Simulation summary

gaseous PCl2Br⁺, doublet, cation of: bromodichlorophosphine by ωB97X-D3(BJ) => P–Cl interatomic distance (central atom to ligand) 1.945 angstrom, P-Br internuclear distance 2.106 angstrom, Br-P-Cl bond angle 112 deg, angle between two P–Cl bonds 111 deg
a 4-layer stack of GaS in AbbA BccB CaaC AbbA stacking, sites lettered from the bottom, anions in capitals by rev-vdW-DF2 with spin-orbit coupling (remark: not checked against measurements) => valence band maximum with respect to the top-side vacuum level, at 0.10 of the Γ→K distance -5.939 eV, layer-projected weight of the valence band maximum (VBM) on layer 1 from the bottom 12 %, layer-projected weight of the valence band maximum (VBM) on layer 2 from the bottom 35 %, layer-projected weight of the valence band maximum (VBM) on layer 3 from the bottom 38 %, layer-projected weight of the valence band maximum (VBM) on layer 4 from the bottom 15 %, vacuum-aligned CBM at the Gamma point (top-side vacuum reference) -4.197 eV
a-GaZnO (Ga:Zn = 2:1), O atom (bonded to 2 Ga and 1 Zn; 2.89 Å from the defect) at an O vacancy (charge 0; the missing O was bonded to 2 Ga and 1 Zn; nearest metals Ga at 1.5 Å, Ga at 1.7 Å, Zn at 2.2 Å, Ga at 3.2 Å and Ga at 3.3 Å) by r2SCAN (remark: such values missed their lab check; a learned potential made the glass) => NQCC C_Q for ¹⁷O 5.40 MHz, quadrupolar asymmetry 0.29
AsH(SH) + H⁺ + 2e⁻ channel in the electron ionization of gas-phase AsH$_2$(SH) by CCSD(T)//ωB97X-D3(BJ) (remark: not checked against measurements) => thermochemical threshold at 0 K 16.48 eV
ordered Hf$_{0.5}$Zr$_{0.5}$O$_2$ [P2$_1$], P$_{Zr}$ center, ordered phase of the alloy by DD-RSH-CAM (remark: this method missed its lab check) => highest thermodynamically stable charge state 1 e, q$_{min}$ (lowest stable charge state) -1 e
CCHCHCO* → CCHCHC* + O* on Ni(111) by RPBE//rev-vdW-DF2 => activation barrier relative to the adsorbed reactant 1.24 eV
gaseous GeOBr2, name: dibromooxogermanium by ωB97X-D3(BJ) => harmonic frequency ω_1 (of 6 modes, lowest first) 106 cm⁻¹, harmonic frequency ω_2 (of 6 modes, lowest first) 175 cm⁻¹, harmonic frequency ω_3 (of 6 modes, lowest first) 196 cm⁻¹, harmonic frequency ω_4 (of 6 modes, lowest first) 308 cm⁻¹, harmonic frequency ω_5 (of 6 modes, lowest first) 359 cm⁻¹, harmonic frequency ω_6 (of 6 modes, lowest first) 1019 cm⁻¹
silicon-rich a-SiN:H ([H] = 13 at.%, cell composition Si$_{52}$N$_{56}$H$_{16}$), reaction Si-Si + HF → Si-F + H-Si of one molecule with one Si-Si bond, at one 2.44 Å bond picked for a low product, with the attacked Si bonded to 3 N and 1 Si, and the leaving Si to 3 N and 1 Si at angles of 90°, 114° and 119° to the bond by PBE0-D3(BJ) on r2SCAN+rVV10 geometries (remark: the glass is a bond-switching model) => computed E$_{LUMO}$ − E$_{HOMO}$ at Γ for the starting cell without the molecule 3.99 eV, computed E$_g$ (supercell, Γ, pre-reaction complex) 3.96 eV, computed band gap E$_g$ of the simulation cell (Γ point, product) 3.97 eV
SiO$_2$(101) surface in the α-cristobalite phase with a silanol number of 4.9 OH/nm² (single silanols), etch step (*O)2SiF2 + PF3(g) → (*O)SiF3 + *OPF2 (PF3 breaking the Si-O back bond; once the site has reacted with 1 HF), simulation box with 1.63 nm² in-plane area by HSE06-D3(BJ)//r2SCAN+rVV10 (remark: r2SCAN+rVV10 missed its lab check on barriers) => E$_{act}$ (adsorbed reactants → TS) 2.10 eV, transition state energy E$_{TS}$ referenced to the free reactants 1.80 eV, reverse barrier 1.37 eV, effective barrier (largest energy rise from an earlier to a later state along the pathway) 2.10 eV
adsorbate-free W(110) surface, ordered monolayer of the carboxylic acid C9H18O2 (R-COOH → RCOO* + ½ H2, R = octyl), 2-molecule cell, 4.04 molecules/nm² by optB88-vdW on rev-vdW-DF2 geometries (remark: not checked against measurements; noisy by about 0.05 eV) => work function of the bare surface 5.06 eV
c-BN, N$_{B}$ center, lowest-energy structure taken separately for each charge by DD-r2SCAN (remark: not checked against measurements) => lowest principal elastic dipole moment at charge 0 (positive sign: defect expands the lattice) -5.7 eV, second-largest principal component of the elastic dipole tensor for charge state 0 (positive if the defect expands the lattice) -5.7 eV, elastic dipole tensor, max. principal value (q = 0, > 0 for expansion) 25.2 eV
the reaction Si2H6* → 2 SiH3* on Mo(110) precovered with 10.7 O per nm², 1.12 nm² cell by RPBE//rev-vdW-DF2 (remark: the layer rearranges into a higher form than its reference, and a lower one may exist; an adsorbate has partly split; an adsorbed state may be short-lived; it may split as it lands; the layer has a lower arrangement that the search missed; the reactant is unbound in this method, so this means little) => activation barrier relative to the adsorbed reactant 0.63 eV
SiMe4 adsorbed on hydroxylated monoclinic HfO2(-111), with 2.3 terminal OH, 2.3 bridging OH and 2.3 H2O per nm², associative (non-dissociative) adsorption at 0.76 nm⁻² by r2SCAN+rVV10 => length of the shortest adsorbate-to-surface C-Hf bond 3.07 angstrom, largest change in d(Si–C) from the free to the adsorbed molecule 0.011 angstrom
O(2×2)/Ru(0001) surface with hcp-site O at 1/4 ML coverage, Cl atom (bonded to 3 Ru of the surface) of reacted TiCl4 (split into Cl3Ti (on O and Ru) and Cl (on Ru)), coverage = 0.99/nm2 by r2SCAN ΔSCF on r2SCAN+rVV10 geometries (remark: not checked against measurements; other products may be lower) => Cl 2p3/2 binding energy shift relative to Cl bonded to Ti in gas-phase TiCl$_4$ (work function of the adsorbate-free surface added) -2.06 eV, initial-state part of BE(Cl 2p3/2) + Φ(adsorbate-free surface) − BE(2p3/2 of Ti-bonded Cl in TiCl$_4$ gas) 0.76 eV, final-state effect on the Cl 2p3/2 core-electron binding energy shift from Cl bonded to Ti in gaseous TiCl$_4$, with energy scales aligned by adding the adsorbate-free surface's work function -2.82 eV
polar orthorhombic (Pca21) HfO$_2$ with Ba on 3.12% of the cation sites and compensating vacancies on 1.56% of the O sites, (001) layer under equibiaxial strain of +2%, one Hf$_{31}$BaO$_{63}$ special quasi-random cell, domain-wall-free polarization reversal through the tetragonal phase by PBEsol (remark: the same calculation in r2SCAN+rVV10 missed its lab check; the tetragonal structure is no minimum here, so the path may pass by others; real films switch at far lower fields) => ideal coercive field from the steepest point of the switching energy profile, forward 15.1 MV/cm, homogeneous-switching coercive field from the path's steepest slope, backward 25.3 MV/cm
gas-phase reaction Hf(CH$_3$O)$_4$ + HCl → Hf(CH$_3$O)$_3$Cl + CH$_3$OH by PBE0-D3(BJ) on a saddle from the learned potential OrbMol-v2 (remark: not checked against measurements; DFT didn't confirm this saddle) => electronic energy change from the separated reactants to the transition structure on the singlet potential energy surface -30.8 kJ mol⁻¹
reaction Rh(CH3C(O)CC(CH3)O)(acac)* → Rh(acac)* + CH3C(O)CC(CH3)O* on Al/Rh-terminated RhAl(110), acac: acetylacetonate by rev-vdW-DF2 (remark: this method missed its lab check; the barrier may be too low, as DFT didn't follow the whole path) => activation barrier relative to the adsorbed reactant 0.54 eV
the reaction cyclo[CCCHCHCHCH]* → CCHCHCHCHC* on Ru/Si-terminated CsCl-type RuSi(110) by r2SCAN+rVV10//rev-vdW-DF2 (remark: the same calculation in rev-vdW-DF2 missed its lab check) => activation barrier relative to the adsorbed reactant 1.11 eV
reaction Ti(N(CH3)2)2NCl* → Ti(N(CH3)2)2N* + Cl* on N/Ti-terminated TiN(100) by optB88-vdW//rev-vdW-DF2 (remark: the same calculation in rev-vdW-DF2 missed its lab check) => activation barrier relative to the adsorbed reactant 0.85 eV
gas-phase reaction HfFCl⁻ → HfCl + F⁻ by ωB97M-V//ωB97X-D3(BJ) (remark: not checked against measurements) => dissociation energy at 0 K 4.58 eV
a-InZnO (In:Zn = 1:1), mean spectrum of 8 random O atoms, quenched structure 4, no defects, broadening of 1 eV, energy axis shifted so the ZnO peak matches experiment by LAK with a full core hole on r2SCAN geometries (remark: such values missed their lab check; a learned potential made the glass) => oxygen K-edge XAS onset (0.25 Mb cross-section threshold) 531.56 eV, spectral centroid E$_c$ of the oxygen K-edge absorption in the range 528 to 548 eV 538.23 eV, O K-edge XAS peak position (1st of 2 peaks) 534.0 eV, O K-edge NEXAFS peak energy (2nd peak out of 2) 536.7 eV
gaseous YCl3(C2H4), name: trichloro(ethylene)yttrium by ωB97M-V//ωB97X-D3(BJ) => E(anion, optimized) − E(anion, neutral geometry) -0.89 eV
cleavage of cyclo[CH(SiI$_3$)CHCHCHCH]* to give C5H5* and SiI$_3$* over Si-terminated IrSi(011) (unit cell with b < a < c) by optB88-vdW//rev-vdW-DF2 (remark: the same calculation in rev-vdW-DF2 missed its lab check) => activation barrier relative to the adsorbed reactant 0.89 eV, transition-state energy referenced to the vapor-phase reactant -1.00 eV
the gas-phase reaction Hf(iBu)4 → HfH(iBu)3 + Me2C=CH2 by transition-state theory on r2SCAN-D4//PBE0-D3(BJ) (remark: not checked against measurements; the saddle lies below the separated products) => log10 k$_{uni}$ (s⁻¹) in the high-pressure limit at 200 °C 1.8, log10 k$_{uni}$ (s⁻¹) in the high-pressure limit at 300 °C 3.8, log10 k$_{uni}$ (s⁻¹) in the high-pressure limit at 400 °C 5.2
SiFCl + F⁺ + 2e⁻ channel in the electron ionization of gas-phase SiF$_2$Cl by B2GP-PLYP-D3(BJ)//ωB97X-D3(BJ) (remark: not checked against measurements) => thermochemical threshold at 0 K 21.97 eV
beta-Si$_3$N$_4$, C$_{N}$ center, charge 0, spin 1/2, on the N site with 3 Si at a mean 1.73 Å, about C3h symmetry, nucleus: N with 3 Si at 1.73 Å, 2.85 Å from the atom with the most spin, mean of 3 alike by DD-PBE0 on HSE06 geometries => isotropic part of the nitrogen-14 hyperfine tensor -0.92 MHz, axial part b of the ¹⁴N hyperfine interaction (A∥ = a$_{iso}$ + 2b) -0.09 MHz, ¹⁴N NQCC -2.32 MHz, spin-up minus spin-down electron count in the atom's Voronoi cell -0.001 electrons
TiSi [Pnma], free-standing 0.75 nm thick (001) film, 12 atomic layers, both faces Si/Ti-terminated and cut 1.13 Å above the next Si/Ti layer, 300 K, current along [010], by projection on atomic spheres by r2SCAN (remark: very sensitive to the Fermi level) => proportion of the total ballistic conductance G$_{bal}$ in atomic plane 1 from the top (a plane of titanium) 16.7 %, proportion of the total ballistic conductance G$_{bal}$ in atomic plane 2 from the top (a plane of silicon) 1.0 %, proportion of the total ballistic conductance G$_{bal}$ in atomic plane 3 from the top (a plane of silicon) 1.2 %, proportion of the total ballistic conductance G$_{bal}$ in atomic plane 4 from the top (a plane of titanium) 18.0 %, proportion of the total ballistic conductance G$_{bal}$ in atomic plane 5 from the top (a plane of titanium) 11.5 %, proportion of the total ballistic conductance G$_{bal}$ in atomic plane 6 from the top (a plane of silicon) 1.6 %
aqueous etch step in which the Si-O bond of the Sn-silicate cluster Si(OH)$_3$-OSn(OH)$_3$ is acid-hydrolyzed with H$_3$O⁺, microsolvated by 3 extra waters, 1 mol/L etchant, associative route by ωB97M-V/SMD//B3LYP-D4 (remark: this method missed its lab check; the change with temperature is unreliable; the metal has fewer neighbors than in many solids, so may react far more easily than its film; the metal may hold too few waters; forms with a further bridge, which can be much lower, were left out) => free energy of activation ΔG$_{act}$ (80 °C, max. rise from reactants or any prior minimum) 65.8 kJ mol⁻¹, per-bond log10 TST rate (rate in s⁻¹) for 1 M etchant at T = 80 °C 3.1, free energy of activation ΔG$_{act}$ (160 °C, max. rise from reactants or any prior minimum) 69.0 kJ mol⁻¹, per-bond log10 TST rate (rate in s⁻¹) for 1 M etchant at T = 160 °C 4.6
amorphous Ga-Zn oxide (Ga:Zn = 5:1), O atom (bonded to 3 Ga; 2.96 Å from the defect) at interstitial H (charge +1; as a hydroxyl; nearest metals Ga at 2.4 Å, Ga at 2.6 Å, Ga at 2.6 Å, Ga at 2.8 Å and Ga at 3.4 Å) by r2SCAN (remark: not checked against measurements; a learned potential made the glass; includes a lasting rearrangement of the glass; without the cell's charged background, about 0.2 eV higher per unit of positive charge; with the core hole its sign may differ) => initial-state contribution to the O 1s binding energy shift from the average over O atoms in the defect-free film -0.40 eV, ΔE$_B$(O 1s, initial state) with respect to the same site in the defect-free cell -0.11 eV
bare NiSi(010), in the setting Pnma, whose b is the shortest axis, adsorbed atomic Br, coverage 0.89 per nm² by r2SCAN on r2SCAN+rVV10 geometries (remark: the thin slab distorts; the surface is metastable, as it has a lower form) => Φ_(surface+adsorbate) 4.91 eV
SrCp2 adsorbed on bare Cu(111), associative (non-dissociative) adsorption at 1.14 nm⁻² by r2SCAN+rVV10 => length of the shortest adsorbate-to-surface Sr-Cu bond 3.03 angstrom, length of the shortest adsorbate-to-surface C-Cu bond 2.32 angstrom, largest change in d(Sr–C) from the free to the adsorbed molecule 0.206 angstrom, maximum change in C–C bond length upon adsorption -0.021 angstrom, largest change in d(C–H) from the free to the adsorbed molecule 0.019 angstrom
reduced-density amorphous InGaZnO$_4$ (ρ = 5.53 g cm⁻³), In atom (bonded to 6 O; 3.59 Å from the defect) at interstitial H (charge -1; as H on metal; nearest metals Zn at 1.8 Å, In at 1.9 Å, Ga at 2.6 Å, Zn at 2.7 Å and Ga at 3.4 Å) by r2SCAN (remark: such values missed their lab check, which had only other elements; a learned potential made the glass; usually not the lowest form at this charge) => ¹¹⁵In quadrupolar coupling constant C_Q -198 MHz, quadrupolar asymmetry 0.43